Calculated properties

LAK ΔSCF on r2SCAN geometries predicts that a hydroxyl's O at interstitial H (charge -1; with two electrons trapped on metals) in amorphous gallium zinc oxide with an atomic Ga:Zn ratio of 1:2 (remark: a learned potential made the glass; without the cell's charged background, about 0.2 eV higher per unit of positive charge; some sites may ionize in a larger cell; some sites include a lasting rearrangement of the glass; most sites are probably less stable than at charge +1) has an average O 1s chemical shift from the mean oxygen binding energy in the defect-free film (8 sites) of 0.91 eV, a shift in O 1s core-electron binding energy (ΔCEBE) from the O average of the film without defects, minimum of 8 sites of 0.09 eV and an O 1s binding energy minus its mean over O atoms in the defect-free film, highest of 8 sites of 1.72 eV. HSE06 ΔSCF on r2SCAN geometries predicts that an O atom (of a hydroxyl; neighbours Ga at 1.89 Å (which has 4 O), Zn at 1.96 Å (4 O); H at 0.988 Å; 0.99 Å from the defect) at interstitial H (charge +1; as a hydroxyl; nearest metals Ga at 2.3 Å, Zn at 2.6 Å, Ga at 2.7 Å, Zn at 2.9 Å and Zn at 3.1 Å) in amorphous gallium zinc oxide with an atomic Ga:Zn ratio of 1:5 (remark: a learned potential made the glass; without the cell's charged background, about 0.2 eV higher per unit of positive charge) has an O 1s core-level shift (CLS) from the mean O binding energy in the pristine film of 1.07 eV.